Computed values

NbV2Pd3 [P4/mmm] by rVV10 => D(E) averaged from about 0.2 eV below to about 0.2 eV above E_F 0.997 states/eV per atom
La6Cu2SiGeSe14 [P3], -1.2% uniaxial strain along [1-100] by r²SCAN => strain energy 0.905 meV per atom, uniaxial stress σ (positive in tension) -0.953 GPa
rhombohedral Hg6ZnS2Se5 [No. 160] by GGA-PBEsol => arithmetic mean of the Voigt and Reuss shear moduli 15.63 GPa, Hill Young's modulus E_H 42.83 GPa, c11 79.25 GPa, c12 42.70 GPa, c13 39.96 GPa, c33 90.67 GPa
rhombohedral HfSn3S8 [No. 166] by BLYP => volume 27 Å3/atom
trigonal BaTaBiO6 [No. 149] by r2SCAN0+SOC => volume 16 Å3/atom
tetragonal zinc orthosilicate (Zn2SiO4) [No. 121] by HLE17 => theoretical direct band gap 4.785 eV; vs measured: Zn2SiO4 (willemite, R-3): band gap = 5.4 eV
Cd3ZnHgSe4Te [Cm] by vdW-DF3-opt1 (remark: doubtful: it includes the strain energy of another functional's geometry) => heat of formation -0.4 eV/atom
rhombohedral Ga5N3As2 [No. 160] by DFT-LDA => theoretical band-gap energy 0.0 eV